When Rb2Al2P2S9 (space group Pmn2_1, no. 31) is calculated with r²SCAN+rVV10 shifted to the HSE06 gap, the long-wavelength index of refraction is 2.04, the optical permittivity ε_opt is 4.16, the n at 589 nm is 2.11, the double refraction at long wavelengths is 0.042, the birefringence at 589 nm is 0.053 and the νd is 20.